{"compound": "2H-MoSe2", "space_group": "P63/mmc", "system": "interstitial As", "method": "DD-RSH-CAM", "remark": "a lower state may be missing; may be too deep; a charge may not be stable; this method missed its lab check", "transition level above valence band (+3/+2) [eV]": 0.05, "transition level below conduction band (+3/+2) [eV]": 1.34}
{"compound": "the reaction Al(C2H5)2Cl* → Al(C2H5)2* + Cl* on Al/Ni-terminated NiAl(110)", "method": "RPBE//rev-vdW-DF2", "remark": "no saddle was found on the path", "energy of the proposed path's top above the adsorbed reactant [eV]": 0.34, "energy of the proposed path's top relative to the gas-phase reactant [eV]": 0.10}
{"compound": "gaseous Mo(iPrCp)H", "system": "name: hydrido(isopropylcyclopentadienyl)molybdenum", "method": "ωB97M-V//ωB97X-D3(BJ)", "remark": "a ground state's spin is unsure", "change in the cation's energy on relaxing from the neutral's geometry [eV]": -0.39, "change in the anion's energy on relaxing from the neutral's geometry [eV]": -0.25}
{"compound": "Al substituted at the W position in non-crystalline W50Si20N30", "system": "averaged over the different sites", "method": "RPBE on r2SCAN geometries", "remark": "not checked against measurements; a learned potential made the glass; some hops differ from the host atom's; only 2 sites gave a value; sites were chosen for an easy hop of the host's atom", "binding energy to a neighbouring W vacancy (positive if they attract) [eV]": 0.32, "activation energy of the vacancy hop relative to W's own (barrier difference less binding) [eV]": -1.25}
{"compound": "isolated system of one neutral chromium atom and one neutral germanium atom", "system": "lowest-lying state found, measured from the free-atom dissociation limit", "method": "scalar-relativistic MP2", "remark": "not checked against measurements", "interaction energy (0.25 Å apart) [eV]": 8210.9, "interaction energy (0.3 Å apart) [eV]": 5331.6, "interaction energy (0.35 Å apart) [eV]": 3666.6, "interaction energy (0.4 Å apart) [eV]": 2557.5, "interaction energy (0.45 Å apart) [eV]": 1765.7, "interaction energy (0.5 Å apart) [eV]": 1250.0}
{"compound": "a free-standing (001) film of 6 cation layers cut from polar orthorhombic (Pca21) ZrO2", "system": "polar axis c, 1×2 cell, with 3 × (F⁻ added on the positive face and O replaced by F on the negative face) per 53 Å² cell", "method": "r2SCAN+rVV10", "remark": "not checked against measurements", "mean cation Bader charge in cation layer 1 (counted from the polarization's positive face) [e]": 2.67, "mean cation Bader charge in cation layer 2 (counted from the polarization's positive face) [e]": 2.68, "mean cation Bader charge in cation layer 3 (counted from the polarization's positive face) [e]": 2.68, "mean cation Bader charge in cation layer 4 (counted from the polarization's positive face) [e]": 2.67, "mean cation Bader charge in cation layer 5 (counted from the polarization's positive face) [e]": 2.68, "mean cation Bader charge in cation layer 6 (counted from the polarization's positive face) [e]": 2.67}
{"compound": "polar orthorhombic (Pca21) ZrO2 with Y on 6.25% of the cation sites and compensating vacancies on 1.56% of the O sites", "system": "(001) film at +2% biaxial strain, one quasi-random Zr30Y2O63 cell, single domain, axis 1 the long one and 3 along the polarization as counted from fluorite", "method": "DFT (LDA)", "remark": "not checked against measurements", "elastic constant C11 [GPa]": 301, "elastic constant C22 [GPa]": 358, "elastic constant C33 [GPa]": 334, "elastic constant C23 [GPa]": 114, "elastic constant C13 [GPa]": 99, "elastic constant C12 [GPa]": 106}
{"compound": "uncovered (110) face of tungsten", "system": "adsorbed product of the step SiMe3* → SiMe2* + Me* (earlier: SiMe3(NMe2) dissociates at its bond to NMe2), coverage 0.88 × 10¹⁴ cm⁻²", "method": "r2SCAN on r2SCAN+rVV10 geometries", "remark": "the product may have lower forms", "work function with the adsorbate [eV]": 3.66}
{"compound": "the reaction H2O* → OH* + H* on Ru(10-15) precovered with 13.3 O per nm²", "system": "1.35 nm² cell", "method": "optB88-vdW//rev-vdW-DF2", "remark": "the same calculation in rev-vdW-DF2 missed its lab check on clean surfaces' barriers; the barrier may be too high, as the path starts above the reactants' lowest state; the layer rearranges into a higher form than its reference, and a lower one may exist; the search may have missed a lower arrangement of the layer", "energy of the transition state relative to the gas-phase reactant [eV]": 1.30, "energy of the transition state less that on the clean surface, both relative to the gas [eV]": 1.59}
{"compound": "gaseous Se(SiMe3)2", "system": "name: bis(trimethylsilyl)selenium", "method": "r2SCAN-D4//ωB97X-D3(BJ)", "remark": "not checked against measurements; the ion is at best metastable", "adiabatic electron affinity [eV]": -0.51, "anion vertical detachment energy [eV]": 1.59}
{"compound": "As_Mo defect at a depth of 2.3 Å in Mo/Si-terminated tetragonal MoSi2(110)", "system": "As displaced from the lattice site after relaxation", "method": "rev-vdW-DF2", "remark": "this method missed its lab check on pure metals; metastable, as a structure with a displaced host atom lies lower", "substitution energy (As taken from gaseous AsH3 minus 3/2 H2, Mo returned to solid Mo) [eV]": 3.05, "segregation energy (from the like site 4.6 Å deep, negative if this site is favored) [eV]": -1.06}
{"compound": "one Cd atom on defect-free freestanding single-layer 1H-TaS2", "method": "rev-vdW-DF2", "remark": "not checked against measurements", "barrier to pass through the sheet from where it lands [eV]": 4.31}
{"compound": "amorphous SiO2 with 4.1 OH per 100 Å² of surface", "system": "reaction triazole → C2H2N3* + H* (by N-H scission, opening one of the surface's Si-O bonds; triazole = 1,2,4-triazole), simulation cell cross-section 1.45 nm²", "method": "rev-vdW-DF2//r2SCAN+rVV10", "remark": "r2SCAN+rVV10 missed its lab check on barriers; one patch of a glass that a learned potential made; the slab has a lower form", "activation barrier (from the adsorbed state) [eV]": 1.48, "transition-state energy (relative to the separated reactants) [eV]": 0.30}
{"compound": "2H-WSe2", "system": "substitutional Cd impurity at the W site", "method": "G0W0@r2SCAN + r2SCAN+rVV10 relaxation energies", "remark": "not converged with the cell's size; not checked against measurements", "transition level above valence band (0/-1) [eV]": 0.41}
{"compound": "an isolated pair of neutral P and Ag atoms", "system": "lowest electronic state found, classical scattering by the repulsive part of the potential, by centre-of-mass energy", "method": "scalar-relativistic Hartree-Fock", "remark": "not checked against measurements", "momentum-transfer cross section (at 100 eV) [Å²]": 3.74, "momentum-transfer cross section (at 300 eV) [Å²]": 2.34, "momentum-transfer cross section (at 1000 eV) [Å²]": 1.21, "momentum-transfer cross section (at 3000 eV) [Å²]": 0.583}
{"compound": "native oxide of molybdenum, modeled as amorphous MoO3 with 4.1 OH per nm²", "system": "reaction O-[C6H11]* + MoCl5 → O-MoCl4* + [C6H11]Cl at a full inhibitor layer of 3-hexyne (bound by hexyne + H* → C6H11*; 2.7 per nm²), less one molecule per cell,, simulation cell cross-section 1.46 nm²", "method": "optB88-vdW//r2SCAN+rVV10", "remark": "not checked against measurements; a structure isn't fully relaxed; one patch of a glass that a learned potential made", "reaction energy (from the separated reactants to the adsorbed products) [eV]": -0.06}
{"compound": "the gas-phase ion-pair formation e⁻ + BeBr2 → BeBr⁺ + Br⁻ + e⁻", "method": "B2GP-PLYP-D3(BJ)//ωB97X-D3(BJ)", "remark": "not checked against measurements", "thermochemical threshold energy at 0 K [eV]": 10.03}
{"compound": "fluorinated wz-ZnO(10-10), 11.9 F nm⁻²", "system": "reaction Zn* + 2 F* + SiI4(g) → Zn vacancy + ZnFI(g) + SiFI3(g) at a top Zn atom (originally bonded to 4 F and 1 O), 1.34 nm^2 surface supercell", "method": "r2SCAN+rVV10", "remark": "this method missed its lab check on which materials etch; the surface is metastable, as it has a lower form", "overall reaction energy per atom removed [eV]": 1.25}
{"compound": "Ti substituted at the Ta position in non-crystalline TaN", "system": "averaged over the different sites", "method": "DFT-r2SCAN", "remark": "not checked against measurements; a learned potential made the glass; sites were chosen for an easy hop of the host's atom", "binding energy to a neighbouring Ta vacancy (positive if they attract) [eV]": -0.04, "barrier to hop into a neighbouring Ta vacancy [eV]": 1.04, "activation energy of the vacancy hop relative to Ta's own (barrier difference less binding) [eV]": -0.50}
{"compound": "gaseous carbon dioxide (CO2)", "system": "O atom (bonded to C; one of 2 alike), free molecule", "method": "HSE06 ΔSCF on r2SCAN+rVV10 geometries", "core-level O 1s binding energy (from the vacuum level, calibrated to one measured line) [eV]": 541.42, "core-level O 1s binding-energy shift (relative to O bonded to 2 H in gaseous H2O) [eV]": 1.52}
{"compound": "PtCl2(CO)2(ads) → PtCl2(CO)(ads) + CO(ads) on PtSi(011) with Si termination, axes b < a < c", "method": "r2SCAN+rVV10//rev-vdW-DF2", "remark": "the same calculation in rev-vdW-DF2 missed its lab check; it probably has a faster way to split; only an estimate, as no saddle converged", "energy of the transition state relative to the gas-phase reactant [eV]": -2.00}
{"compound": "clean TiN(100) vs. a-SiO2 with 4.1 OH/nm²", "system": "initial uptake of tetrakis(ethylmethylamido)hafnium with no inhibitor, precursor gas at 10 Pa", "method": "transition-state theory on r2SCAN+rVV10 (no better than guessing on published processes)", "remark": "this method missed its lab check on sticking probabilities; first steps on ideal surfaces, not a film's selectivity; one patch of a glass that a learned potential made; the slab has a lower form; this approach missed its lab check on selectivity; uptake on SiO2 may be too high; uptake on TiN(100) may be too high", "log10 of the uptake rate on TiN(100) over that on SiO2 (150 °C)": 0.0, "log10 of the uptake rate on TiN(100) over that on SiO2 (250 °C)": 0.0, "log10 of the uptake rate on TiN(100) over that on SiO2 (350 °C)": 0.0}
{"compound": "O incorporated at one Si lattice site lying 4.2 Å under the mixed Ru/Si termination of CsCl-type RuSi(110)", "system": "O displaced from the lattice site after relaxation", "method": "RPBE on rescaled rev-vdW-DF2 geometries", "remark": "the same calculation in rev-vdW-DF2 missed its lab check on pure metals", "substitution energy (O taken from gaseous H2O minus H2, Si returned to solid Si) [eV]": 3.85}
{"compound": "amorphous HfO2 with 6.7 OH per 100 Å² of surface", "system": "AsH3 adsorbed, simulation cell cross-section 1.19 nm²", "method": "transition-state theory on r2SCAN+rVV10", "remark": "not checked against measurements; one patch of a glass that a learned potential made", "Arrhenius activation energy of molecular desorption (250 °C) [eV]": 0.42, "log10 of the prefactor of molecular desorption in s⁻¹ (250 °C)": 14.7, "log10 of the rate constant of molecular desorption in s⁻¹ (150 °C)": 9.7, "log10 of the rate constant of molecular desorption in s⁻¹ (250 °C)": 10.7, "log10 of the rate constant of molecular desorption in s⁻¹ (350 °C)": 11.3, "log10 of the rate constant of molecular desorption in s⁻¹ (450 °C)": 11.8}
{"compound": "elementary step CH2NCH2* → CH2NCH* + H* on β-Mo2N(001) (Mo/N termination)", "method": "harmonic transition-state theory on RPBE//rev-vdW-DF2", "remark": "the program warned about an electronic state", "log10 of the forward rate constant in s⁻¹ (200 °C)": 9.1, "log10 of the forward rate constant in s⁻¹ (300 °C)": 9.8, "log10 of the forward rate constant in s⁻¹ (400 °C)": 10.3, "log10 of the backward rate constant in s⁻¹ (300 °C, per site at unit coverages)": 7.4}
{"compound": "gas-phase reaction HfCl4(OMe2) → HfCl4 + Me2O", "method": "a collision-limit estimate on CCSD(T)//PBE0-D3(BJ)", "remark": "not checked against measurements", "log10 of an upper bound on the high-pressure rate constant in s⁻¹ (200 °C)": 9.3, "log10 of an upper bound on the high-pressure rate constant in s⁻¹ (300 °C)": 10.7, "log10 of an upper bound on the high-pressure rate constant in s⁻¹ (400 °C)": 11.7}
{"compound": "Al(CH3CH(CH2)CH3)2(CH3) adsorbed on Al-terminated Al3Ta(110)", "method": "optB88-vdW//rev-vdW-DF2", "remark": "the same calculation in rev-vdW-DF2 missed its lab check; a bond is so stretched that an adsorbate may be little more than its pieces", "adsorption energy (negative if bound) [eV]": -1.52, "formation energy (against Al(s), CH4(g) and H2(g)) [eV]": 4.16}
{"compound": "amorphous Si3N4 with 4.3 NH2 and 4.3 NH per 100 Å² of surface", "system": "reaction Ru(tmm)(CO)3 → Ru(tmm)(CO)2* + CO (Ru(tmm)(CO)3 = tricarbonyl(trimethylenemethane)ruthenium) at a full inhibitor layer of trichloro(propyl)silane (bound by Si(nPr)Cl3 + H* → SiC3H7Cl2* + HCl; 2.6 per nm²), less one molecule per cell,, supercell area 1.16 nm², p_gas = 10 Pa", "method": "transition-state theory on r2SCAN+rVV10", "remark": "not checked against measurements; an unconfirmed saddle; its edge-sharing tetrahedra may be unusually reactive; one patch of a glass that a learned potential made; the slab has a lower form; with estimated vibrations", "Arrhenius activation energy of the reaction from the adsorbed state (250 °C) [eV]": 2.06, "log10 of the prefactor of the reaction from the adsorbed state in s⁻¹ (250 °C)": 13.5, "log10 of the rate constant of the reaction from the adsorbed state in s⁻¹ (250 °C)": -6.3, "log10 of the reverse rate constant in s⁻¹ (250 °C)": 10.6, "log10 of the reaction probability per collision (250 °C)": -20.0}
{"compound": "Al_6/graphene", "system": "before reaction with the surface", "method": "r2SCAN+rVV10", "remark": "this method missed its lab check; the program warned about an electronic state", "energy of the heaped or upright form less the flat-lying form [eV]": -0.79}
{"compound": "amorphous In-Ga-O with In:Ga = 1:2", "system": "Ga atom (neighbours O at 1.91, 1.92, 1.94, 1.95 and 1.99 Å; nearest metal Ga at 2.92 Å; 2.41 Å from the defect) at interstitial H (charge +1; as a hydroxyl; nearest metals Ga at 2.4 Å, Ga at 2.4 Å, Ga at 2.7 Å, Ga at 2.8 Å and Ga at 3.0 Å)", "method": "LAK on r2SCAN geometries", "remark": "such values missed their lab check; a learned potential made the glass; includes a lasting rearrangement of the glass", "quadrupole coupling C_Q of ⁷¹Ga [MHz]": 20.0, "field-gradient asymmetry η": 0.25}
{"compound": "gaseous ZnMeI", "system": "name: iodo(methyl)zinc", "method": "CCSD(T)//ωB97X-D3(BJ)", "remark": "not checked against measurements", "adiabatic ionization energy [eV]": 9.32, "adiabatic electron affinity [eV]": 0.35}
{"compound": "a-BN (sp²)", "system": "one N2 molecule, at one cell's bottleneck, in a ring of 5 B and 5 N atoms, centred 1.93 Å from the nearest atom of the undisturbed glass, closest contact N to B 1.95 Å, at the transition state", "method": "r2SCAN+rVV10", "remark": "the glass is a bond-switching model; for the intact gas, which may also react with the glass", "harmonic wavenumber of the guest with the glass held still (highest mode) [cm-1]": 2160, "harmonic wavenumber of the guest with the glass held still (2nd highest mode) [cm-1]": 500, "harmonic wavenumber of the guest with the glass held still (3rd highest mode) [cm-1]": 490, "harmonic wavenumber of the guest with the glass held still (4th highest mode) [cm-1]": 460, "harmonic wavenumber of the guest with the glass held still (5th highest mode) [cm-1]": 400}